DFT results

crystal, system, theory, remark, number of free holes per dopant atom
"SiGe:Tl (F-43m, [Tl] = 1.5×10²¹ cm⁻³, 6.25% of the Si sublattice)", "chemically ordered alloy, periodic neutral impurities, r2SCAN lattice of the undoped host, spin-orbit coupling neglected", TASK on r2SCAN geometries, not checked against measurements, 1
SiGe (space group F-43m) doped with 2.2×10²⁰ cm⁻³ Al occupying 0.926% of the Ge sublattice, "chemically ordered alloy, periodic neutral impurities, r2SCAN lattice of the undoped host, spin-orbit coupling neglected", r²SCAN, not checked against measurements, 1